First-principles data

Hf2Zr4GaSb2 (Amm2, no. 38) by GGA-PBEsol => longitudinal wave velocity of the polycrystalline aggregate 4.843 km s⁻¹, polycrystalline shear wave velocity 2.688 km s⁻¹, Debye temperature from elastic constants 322.8 K
PdNiSn, (010) film, ≈9-Å-thick layer with the outermost Pd substituted by Ag, indices in the ordered crystal's lattice basis by r²SCAN => mean density of states in a window of roughly ±0.2 eV centred on E_F 0.415 states/eV per atom
Hg5SeTe4(100) slab (I-4, no. 82), d_slab = 5.1 Å by LDA (remark: doubtful: it includes the strain energy of another functional's geometry) => surface energy 0.37 J/m^2
ReGa3 (P42/mnm, no. 136) by SevenNet-l3i5 (machine-learned potential) => formation energy from the elements -0.09 eV atom⁻¹
Nb2CSe2 (P-3m1), sheet, 2 layers by LDA => mean density of states in a window of roughly ±0.2 eV centred on E_F 0.201 states/eV per atom
BaSr2AlO (Pmmm), neutral O vacancy, 30-atom cell, from the pure elements by LDA => ΔE_f 7.07 eV
Gd2Cl3 (C2/m), neutral Gd vacancy (5-fold site), 30-atom cell, Cl-rich by GGA-PBEsol => ΔE_f -3.17 eV
Ga6P2As3Sb (Pm, no. 6), Si at the Ga position (SiGa) (next to 1 As and 3 P), 1 out of 12 by SCAN (remark: doubtful: it includes the strain energy of another functional's geometry) => substitution energy E_sub 1.48 eV